First-principles data

Crystal; Space group; System; Theory; Result
Hf2ZrPt3Al3; Amm2; -; rMGGAC; calculated bandgap 0.00 eV
CaMg₂La; Fm3̄m; neutral magnesium antisite on the calcium site, 32-site supercell, all Δμ = 0 relative to the elemental phases; r²SCAN; energy of formation 0.17 eV